{"formula": "Sr2Sc2O5", "sg": "C2/m", "case": "temperature: 1073, phases: crystal", "xc": "r2SCAN", "volume of the crystal at 1073 K from ab initio molecular dynamics [Å³/atom]": 14.69}